Simulation summary

ordered Hf₀.₇₅Ti₀.₂₅P (space group #156) by DFT-PBEsol -> atomic volume 16.9 Å³/atom
Li4Cu3 (space group I4/mmm) by DFT-PBEsol -> softest optical mode frequency at q = 0 (negative if unstable) 31.82 cm⁻¹
Ni2Se3S (space group C2/m), +0.75% biaxial strain in the (010) plane by rev-vdW-DF2 -> calculated E_gap 0.00 eV
Rb₂K₂CdBi₂ (space group #166) by DFT (LDA) -> calculated direct gap E_g,dir 0.373 eV
ordered Hg₀.₃₇₅Mg₀.₆₂₅S₀.₈₇₅Se₀.₁₂₅ (space group #156) by PET-MAD-S 1.6 (machine-learned potential) (remark: without LO-TO splitting) -> maximum zone-center phonon frequency (no LO-TO splitting) 382 cm⁻¹
ordered InSb₀.₂As₀.₈ (space group #139) by AM05 (remark: doubtful: it includes the strain energy of another functional's geometry) -> ΔH_f -0.02 eV atom⁻¹
CuCoAl2 (space group P4/mmm) by DFT-PBEsol -> mass density 6.095 g/cc, average nearest-neighbor distance 2.499 Å, unit-cell parameter a 4.085 Å, c 2.881 Å, mean distance d_avg of the 8 nearest atoms from the Cu site 2.499 Å
KCuPS4 (space group I-4) by mBEEF (remark: doubtful: it includes the strain energy of another functional's geometry) -> ΔH_f -0.54 eV atom⁻¹
NbPdAg (space group I4mm), on the lattice of ZrPdAg by rMS-RPBEl (remark: doubtful: the average over energy may be far from the value at the Fermi level itself, and can even change the other way) -> DOS within ~0.2 eV of E_F 0.624 states/eV per atom
Fe6GaTl (space group P4/mmm), +1.5% biaxial strain in the (001) plane by PBEsol+DMFT -> maximum dynamically screened moment of a d shell in the paramagnetic state 2.196 μ_B, largest instantaneous d-electron local moment 2.527 μ_B
Ba₃HfTi₂O₉ (space group #38), -2.25% biaxial strain parallel to (010), zero out-of-plane strain by DFT (r2SCAN) -> average nearest-neighbor distance 2.093 Å, smallest first-neighbour distance of hafnium 2.027 Å, longest Hf–X distance (X = first-shell neighbor) 2.059 Å
Ba₂UAu₂S₅ (space group #12) by optB88-vdW+U+SOC -> average electron effective mass 0.40 m_0
AsO (space group Cmc21), at 4.5 GPa by HSE06+D3(BJ) -> calculated E_gap 0.00 eV
MoCl3 (space group Pm-3m) by DFT-PBEsol (remark: doubtful: two programs disagree under PBEsol) -> R(589 nm) 34.53 %, index of refraction n for 589 nm light 0.321, extinction coefficient k at 589 nm 0.465, extinction coefficient k at 193 nm 0.911
CaInAlF₆ (space group #149) by DFT-PBEsol -> atomic volume 16.7 Å³/atom
Co₃Fe (space group #194) by PBEsol+SOC -> DOS within ~0.2 eV of E_F 1.191 states/eV per atom, maximum spin magnetic moment on a single atom 2.437 μ_B, largest orbital moment magnitude on any atom 0.077 μ_B
ordered BBr₁.₅I₁.₅ (space group #6), pressurized to 2 GPa by DD-RSH-CAM -> calculated E_gap 4.65 eV
OsSnPb (space group #46) by DFT (r2SCAN) -> DOS within ~0.2 eV of E_F 0.834 states/eV per atom
Ba₄PTe₂Br (space group #139) by DFT-PBEsol -> ΔH_f -1.68 eV atom⁻¹
SnHg₃Se₂Te₂ (space group #35) by B1WC -> calculated E_gap 0.56 eV
CoPtAgAl₃ (space group #139) by DFT-PBEsol -> atomic volume 13.9 Å³/atom
NbTiMoS6 (space group P3m1) by DFT (LDA) (remark: doubtful: the average over energy may be far from the value at the Fermi level itself, and can even change the other way) -> DOS within ~0.2 eV of E_F 0.484 states/eV per atom
MnPdPtO₆ (space group #163), ferromagnetic by SCAN+rVV10 -> atomic volume 11.0 Å³/atom
orthorhombic tridymite (SiO2) (space group C2221) by TPSS -> average electron effective mass 0.56 m_0 [lab value: SiO2 (amorphous): electron mass = 0.5 m_e (film, tunnelling effective mass, thermally grown thin oxide, Fowler-Nordheim tunnelling)]